bare Ru(0001) versus methylated amorphous SiO2 (a model of SiOCH), with 2.8 Si-CH3 and 1.4 OH per nm², initial uptake of dicarbonyl(cyclopentadienyl)(ethyl)ruthenium after the inhibitor bis(dimethylamino)dimethylsilane (100 Pa; a full layer wherever it stays), precursor at 10 Pa
functional: transition-state theory on optB88-vdW//r2SCAN+rVV10 (no better than guessing on published processes)
remark: r2SCAN+rVV10 missed its lab check on sticking probabilities; first steps on ideal surfaces, not a film's selectivity; one patch of a glass that a learned potential made; the slab may have a lower form; this approach missed its lab check on selectivity; uptake on Ru(0001) may be too high
decadic logarithm of the uptake rate ratio r(Ru(0001))/r(SiOCH) at 150 °C: 4.2
decadic logarithm of the uptake rate ratio r(Ru(0001))/r(SiOCH) at 250 °C: 2.3
decadic logarithm of the uptake rate ratio r(Ru(0001))/r(SiOCH) at 350 °C: 1.3